formula, theory, Rh-Cl distance (reacting bond in the first reactant) [Å], Rh-Cl Mayer bond order (reacting bond in the first reactant), Hirshfeld charge on the Rh in the first reactant [e]
formation of Rh(SiCl3)(PF3)2 from RhCl(PF3)2 and SiCl2 via gas-phase insertion, ωB97X-D3(BJ), 2.26, 0.86, 0.13